- low-density a-InGaZnO₄ (ρ = 5.24 g/cm³), Ga atom (bonded to 4 O; 3.65 Å from the defect) at interstitial H (charge -1; as H on metal; nearest metals Zn at 1.7 Å, Zn at 1.8 Å, Zn at 2.9 Å, In at 3.0 Å and Ga at 3.6 Å): DFT-r2SCAN (remark: such values missed their lab check; a learned potential made the glass; usually not the lowest form at this charge; includes a lasting rearrangement of the glass) quadrupole coupling C_Q of ⁷¹Ga 5.7 MHz, field-gradient asymmetry η 0.64
- Si dangling bond with two Si and one O back bonds near the Si(001)/SiO₂ interface, 1.2 Å into the Si from interface 1, total charge 0, reaction: Si• + HCl → Si-Cl + H: RPBE (remark: one path at one site in one model; the released atom ends up bonded, not free; an end point may not be fully relaxed; the path dips below its start; the path dips below its end; not checked against measurements) reaction energy (final less initial state) -0.95 eV
- gas-phase reaction ZnClI → ZnI + Cl: PBE0-D3(BJ) Zn-Cl distance to the leaving ligand in the reactant 2.077 Å, total Wiberg-Mayer bond order to the leaving ligand 0.47, relaxed force constant of the bond that breaks 262 N/m, Bader charge on the leaving ligand in the reactant -0.56 e, electronic dissociation energy to unrelaxed fragments 425 kJ/mol
- additional O atom in a-W₂C, in one cell, at the highest saddle of the easiest endless path, with nearby atoms W 1.91, W 1.93, W 1.96 Å away: DFT-r2SCAN (remark: a learned potential made the glass) Bader charge of O -1.23 e, rough partial volume of O 12.6 Å³, largest displacement of a host atom (one of W) 0.38 Å
- α-cristobalite SiO₂(101) with a single-silanol density of 4.9 nm⁻², after 3.7 nm⁻² of OH were swapped for F, 1.63 nm² cell: r2SCAN+rVV10 (remark: from a provisional projection) mean ICOHP of the intact back bonds to O before the modification (surface Si bonded to 1 F of the added atoms) -8.98 eV, mean ICOHP of the intact back bonds to O after the modification (surface Si bonded to 1 F of the added atoms) -9.11 eV
- one Ir atom on free-standing pristine monolayer 1H-WS2, where it lands: r2SCAN+rVV10 (remark: this method missed its lab check) distance from the sheet's mid-plane 2.66 Å
- interstitial C at the asymmetric 52.2° grain boundary (3 -4 0)/(2 -11 10) (Σ75) in fcc Ir, site ranked 2 of 160 from the most stable by a learned potential, 0.9 solute atoms per nm²: DFT-PBEsol (remark: not checked against measurements) segregation energy from its most stable site in bulk Ir (negative if bound) -1.68 eV
- gaseous ZrMeF2, name: difluoro(methyl)zirconium: binary-encounter-Bethe (BEB) theory on Hartree-Fock orbitals with an ωB97M-V threshold (remark: not checked against measurements; Hartree-Fock's electronic state may differ from DFT's) total electron-impact ionization cross section at 50 eV 8.01 Å², total electron-impact ionization cross section at 70 eV 8.79 Å², total electron-impact ionization cross section at 100 eV 8.88 Å², total electron-impact ionization cross section at 200 eV 7.50 Å², total electron-impact ionization cross section at 500 eV 4.66 Å², total electron-impact ionization cross section at 1000 eV 2.90 Å²